{"formula": "AlCp adsorbed on Al-terminated D023-ZrAl3(110)", "xc": "r²SCAN+rVV10//rev-vdW-DF2", "remark": "the same calculation in rev-vdW-DF2 missed its lab check", "formation energy (against AlCp(g)) [eV]": -2.12, "formation energy E_f with respect to solid aluminum and gaseous CH4 and H2 [eV]": 5.63}
{"formula": "SiH3 on tetragonal WSi2(112), Si-terminated, precovered with N(CH3)2 (4.0 nm⁻²)", "case": "slab cell with a surface area of 1.24 nm²", "xc": "RPBE//rev-vdW-DF2", "remark": "the same calculation in rev-vdW-DF2 missed its lab check on clean surfaces", "formation energy relative to SiH4(g) and H2(g) [eV]": 0.38}
{"formula": "AlCpCl adsorbed on Al/Ru-terminated RuAl(110)", "xc": "RPBE//rev-vdW-DF2", "remark": "the same calculation in rev-vdW-DF2 missed its lab check; an adsorbate's ring lies on the surface, and has nearly left its metal; some starts fell apart, so it may be short-lived", "E_form using solid Al and CH4, HCl and H2 gases as references [eV]": 4.09}
{"formula": "Ti(cyclo[CCHCHCHCH])Cl3 adsorbed on Si/Ti-terminated C54-TiSi2(131) (axes a < b < c)", "xc": "r²SCAN+rVV10//rev-vdW-DF2", "remark": "the same calculation in rev-vdW-DF2 missed its lab check; an adsorbate's ring lies on the surface, and has nearly left its metal; close to its periodic image, so may depend on the cell's size; some starts fell apart, so it may be short-lived", "E_form using solid Ti and CH4, HCl and H2 gases as references [eV]": -1.15}
{"formula": "an O vacancy in amorphous In-W oxide (In:W = 5:1)", "case": "mean over 7 sites with 4 In around the O site, Fermi level at the conduction band minimum, against ½O2", "xc": "HSE06 hybrid DFT", "remark": "a learned potential made the glass; not checked against measurements; single trapped electrons weren't searched, and may be lower in hybrids", "energy of formation for charge state +2 [eV]": 3.31}
{"formula": "C2H5 adsorbed on the (110) face of molybdenum already covered with 2.3 cyclopentadienyl ligands per square nanometer", "case": "slab cell with a surface area of 1.75 nm²", "xc": "RPBE//rev-vdW-DF2", "remark": "the same calculation in rev-vdW-DF2 missed its lab check on clean surfaces", "formation energy relative to CH4(g) and H2(g) [eV]": 1.74}
{"formula": "adsorbed Rh atom on P-covered Rh(111) (P coverage 6.0 nm⁻²)", "case": "slab cell with a surface area of 1.01 nm²", "xc": "rev-vdW-DF2", "remark": "this method missed its lab check on clean surfaces; the surface itself rearranges", "formation energy with respect to Rh(s) [eV]": 0.18, "change in adsorption energy relative to the clean surface (positive = weaker binding) [eV]": -1.36}
{"formula": "cyclo[CCCH2CH2CH(O)CCHCH] surface species on iridium (100)", "xc": "r²SCAN+rVV10//rev-vdW-DF2", "remark": "the same calculation in rev-vdW-DF2 missed its lab check", "formation energy referenced to gas-phase H2O, CH4 and H2 [eV]": 7.67}